HSE06 ΔSCF on r2SCAN+rVV10 geometries gives a C atom (in C16H36MgN4; bonded to 3 H and C; C-C 1.50 Å; one of 2 alike) of reacted bis(N,N'-diisopropylacetamidinato)magnesium (turned into C16H36MgN4 (with H2 from the slab, on O)) on (101) surface of α-cristobalite SiO2 with a single-silanol density of 4.9 nm⁻² (coverage 0.61 per nm²) (remark: not checked against measurements; other products may be lower) a core-level C 1s binding-energy shift (relative to C bonded to 3 H and C in gaseous Mg(iPr-amd)2, 1.51 Å from its heavy neighbour) of 1.14 eV.